At the rVV10 level, C10H16N4O4 in P21/c (at 3 GPa) (remark: without LO-TO splitting) shows a highest phonon wavenumber at q = 0 (without LO–TO splitting) of 3144 cm⁻¹.

At the SevenNet-l3i5 (machine-learned potential) level, Sn4CdS4Te in I4/m (remark: without LO-TO splitting) shows a highest phonon wavenumber at q = 0 (without LO–TO splitting) of 199 cm⁻¹.

At the MACE-MPA-0 (machine-learned potential) level, V4C2SnPb in P-6m2 (remark: without LO-TO splitting) shows a highest phonon wavenumber at q = 0 (without LO–TO splitting) of 484 cm⁻¹.

According to EAM (force field), Co2Au6Ni in Fmmm (remark: without LO-TO splitting) has a highest phonon wavenumber at q = 0 (without LO–TO splitting) of 200 cm⁻¹.

At the PBEsol level, RuAl5 in P4/mmm (remark: without LO-TO splitting) shows a highest phonon wavenumber at q = 0 (without LO–TO splitting) of 384 cm⁻¹.

According to SevenNet-0 (machine-learned potential), InGaN2 in R-3m (remark: without LO-TO splitting) has a highest phonon wavenumber at q = 0 (without LO–TO splitting) of 531 cm⁻¹.

According to PET-MAD-S 1.6 (machine-learned potential), Sn2Cd3SeTe4 in Cm (remark: without LO-TO splitting) has a highest phonon wavenumber at q = 0 (without LO–TO splitting) of 192 cm⁻¹.

At the PET-OMat-S (machine-learned potential) level, Mg2Hg3SeTe4 in Immm (remark: without LO-TO splitting) shows a highest phonon wavenumber at q = 0 (without LO–TO splitting) of 203 cm⁻¹.

At the MACE-MPA-0 (machine-learned potential) level, CuSbTe in Pmn21 (remark: without LO-TO splitting) shows a highest phonon wavenumber at q = 0 (without LO–TO splitting) of 146 cm⁻¹.

At the r2SCAN level, Rh2Cu7 in Fmmm (remark: without LO-TO splitting) shows a highest phonon wavenumber at q = 0 (without LO–TO splitting) of 238 cm⁻¹.

At the MACE-MPA-0 (machine-learned potential) level, Fe4C2AsSe in P-6m2 (remark: without LO-TO splitting) shows a highest phonon wavenumber at q = 0 (without LO–TO splitting) of 370 cm⁻¹.

At the PET-OMat-S+D3(BJ) (machine-learned potential) level, ordered Fe2Si1.5Ge1.5 in C222 (remark: without LO-TO splitting) shows a highest phonon wavenumber at q = 0 (without LO–TO splitting) of 449 cm⁻¹.

At the MACE-MPA-0 (machine-learned potential) level, Au7Cu2In2 in Immm (remark: without LO-TO splitting) shows a highest phonon wavenumber at q = 0 (without LO–TO splitting) of 147 cm⁻¹.

According to PET-MAD-S 1.6 (machine-learned potential), Nb4VB6 in Cmmm (remark: without LO-TO splitting) has a highest phonon wavenumber at q = 0 (without LO–TO splitting) of 884 cm⁻¹.

According to r2SCAN+D3(BJ), WMo2SnSe8 in P3m1 (remark: without LO-TO splitting) has a highest phonon wavenumber at q = 0 (without LO–TO splitting) of 344 cm⁻¹.

According to MACE-MPA-0 (machine-learned potential), Ca2Ni3CuSnSi in P3m1 (remark: without LO-TO splitting) has a highest phonon wavenumber at q = 0 (without LO–TO splitting) of 272 cm⁻¹.